DFT results

Formula  Space group  Functional  E_f [eV atom⁻¹]
CoMnS2  R3m  DFT-r2SCAN  -0.79
Fe₇Ge  Im3̄m  r2SCAN+rVV10  -0.06
SnWO₅  P1̄  r2SCAN+rVV10  -2.15
Cu₃VO₆  C2/c  DFT-r2SCAN  -1.10